Task: estimate the PBE0-1/3 result for magnesium telluride [R3m].
Answer: bulk modulus B 38 GPa

Q: What does MACE-MPA-0 (machine-learned potential) give for LiAs3O8 [C2/m]?
A: The bulk modulus B is 46 GPa.

Task: estimate the PET-OMat-S (machine-learned potential) result for NaAcFeH6 [P3m1].
Answer: bulk modulus B 48 GPa

Q: What does DFT (PBEsol) give for FeMnPtAu5 [Pmm2]?
A: The bulk modulus B is 171 GPa.

Q: What does DFT (r2SCAN) give for Sc3Ni2Ag3 [P-62m]?
A: The bulk modulus B is 100 GPa.

Q: What does r2SCAN+D3(BJ) give for Zn2In2S2Se3 [P-3m1]?
A: The bulk modulus B is 41 GPa.

Task: estimate the DFT (r2SCAN) result for Pt2Mg3 [P-3m1].
Answer: bulk modulus B 95 GPa

Q: What does DFT (PBEsol) give for NiPbF6 [R-3]?
A: The bulk modulus B is 30 GPa.

Q: What does PET-OMat-S (machine-learned potential) give for Sc3Pt2In [P4/mmm]?
A: The bulk modulus B is 100 GPa.

Q: What does MACE-MPA-0 (machine-learned potential) give for Ag5Cu2Au [Amm2]?
A: The bulk modulus B is 94 GPa.

Task: estimate the Stillinger-Weber (force field) result for Cd2HgS2Te [I-4m2].
Answer: bulk modulus B 55 GPa

Task: estimate the MACE-MPA-0 (machine-learned potential) result for Fe5RhPd2 [I4/mmm].
Answer: bulk modulus B 169 GPa

Q: What does DFT (PBEsol) give for Al4GeSb2Se [I-42m] (keeping the Ga4GeSb2Se lattice)?
A: The bulk modulus B is 58 GPa.

Q: What does DFT (r2SCAN) give for ZnAl4As4Se [R3m]?
A: The bulk modulus B is 73 GPa.

Q: What does hybrid DFT (HSE06) give for Fe2CoGe [P4/mmm] (remark: doubtful)?
A: The bulk modulus B is 131 GPa.

Q: What does DFT (r2SCAN) give for BaSiV2O8 [P-3m1]?
A: The bulk modulus B is 88 GPa.

Task: estimate the DFT (r2SCAN) result for ordered Ba0.25Ca0.75Se [Cmmm] (keeping the BaCa3S4 lattice).
Answer: bulk modulus B 76 GPa

Q: What does PET-OMat-S (machine-learned potential) give for HfZrSbAs [P3m1]?
A: The bulk modulus B is 110 GPa.

Task: estimate the MACE-MPA-0 (machine-learned potential) result for CoCu5 [P2/m].
Answer: bulk modulus B 139 GPa

Q: What does PET-OMAD-S (machine-learned potential) give for In2GaAl2As5 [I-4m2]?
A: The bulk modulus B is 60 GPa.

Q: What does PET-OMat-S (machine-learned potential) give for TiPtNi2Si4 [Pm]?
A: The bulk modulus B is 148 GPa.

Task: estimate the rVV10 result for C4Br4S3 [P-1] (keeping the C4Cl4S3 lattice).
Answer: bulk modulus B 29 GPa

Q: What does rVV10 give for RuF2Br2 [Cmmm] (remark: not the ground state)?
A: The bulk modulus B is 24 GPa.

Q: What does PET-OMAD-S (machine-learned potential) give for LuInSn2 [P4/nmm]?
A: The bulk modulus B is 66 GPa.